{"compound": "GeOTi3", "space_group": "Pm-3m, #221", "system": "on the lattice of Ti3PbO", "method": "DFT (r2SCAN)", "C44 [GPa]": 51.36, "maximum spin magnetic moment on a single atom [Bohr magnetons]": 0.873, "VRH Poisson's ratio": 0.202, "longitudinal sound speed in the polycrystalline material [km s⁻¹]": 5.581, "transverse wave speed c_T in a polycrystalline solid [km s⁻¹]": 3.412, "Θ_D (elastic) [K]": 450.8}
{"compound": "LaPd6As", "space_group": "P4/mmm", "method": "MACE-MPA-0 (machine-learned potential)", "C44 [GPa]": 43.51, "VRH Poisson's ratio": 0.392, "longitudinal sound speed in the polycrystalline material [km s⁻¹]": 4.098, "transverse wave speed c_T in a polycrystalline solid [km s⁻¹]": 1.724, "Θ_D (elastic) [K]": 224.6}
{"compound": "CoGe2Pt2Ru", "space_group": "P-6m2, #187", "method": "MACE-MPA-0 (machine-learned potential)", "C44 [GPa]": 26.32, "VRH Poisson's ratio": 0.455}
{"compound": "Ag3Nb", "space_group": "Fm-3m, #225", "method": "DFT (PBEsol)", "C44 [GPa]": 95.79, "VRH Poisson's ratio": 0.382}
{"compound": "HfPd6Sn", "space_group": "P4/mmm, #123", "method": "PET-OMat-S (machine-learned potential)", "C44 [GPa]": 81.24, "VRH Poisson's ratio": 0.305, "longitudinal sound speed in the polycrystalline material [km s⁻¹]": 4.594, "transverse wave speed c_T in a polycrystalline solid [km s⁻¹]": 2.434, "Θ_D (elastic) [K]": 319.6}
{"compound": "Sc2InTe", "space_group": "P63/mmc", "system": "on the lattice of Sc2InSe", "method": "PET-OMat-S (machine-learned potential)", "C44 [GPa]": 60.87, "VRH Poisson's ratio": 0.378, "longitudinal sound speed in the polycrystalline material [km s⁻¹]": 4.407, "transverse wave speed c_T in a polycrystalline solid [km s⁻¹]": 1.949, "Θ_D (elastic) [K]": 230.8}
{"compound": "Ba5Ga", "space_group": "P4/mmm", "method": "PET-OMat-S (machine-learned potential)", "C44 [GPa]": 8.15, "VRH Poisson's ratio": 0.217, "longitudinal sound speed in the polycrystalline material [km s⁻¹]": 2.309, "transverse wave speed c_T in a polycrystalline solid [km s⁻¹]": 1.389, "Θ_D (elastic) [K]": 121.3}
{"compound": "Mg6STe5", "space_group": "P3m1, #156", "method": "PET-MAD-S 1.6 (machine-learned potential)", "C44 [GPa]": 8.12, "VRH Poisson's ratio": 0.366, "longitudinal sound speed in the polycrystalline material [km s⁻¹]": 3.804, "transverse wave speed c_T in a polycrystalline solid [km s⁻¹]": 1.746, "Θ_D (elastic) [K]": 185.1}